DFT results

| Crystal | Symmetry | Case | Method | Remark | Electron effective mass m* [m₀] |
|---|---|---|---|---|---|
| In3GaO6 | R3 | - | RPBE | - | 0.15 |
| Pb3SSeTe | No. 8 | - | PBE | doubtful | 0.24 |
| KYSn2O6 | No. 225 | - | AM05 | - | 0.21 |
| Sn4SSe7 | No. 6 | - | PBE+D3(BJ) | doubtful | 0.27 |
| PbAl2HfO6 | No. 123 | - | LDA (VWN) | - | 0.49 |
| Mg7PbSe6Te2 | No. 38 | +2.4% [001] uniaxial strain | PBEsol | - | 0.58 |
| chalcopyrite silver indium disulfide | - | - | PBE | - | 0.08 |
| Sr2HfTiO6 | No. 123 | external pressure of 5 GPa | RPBE | doubtful | 0.65 |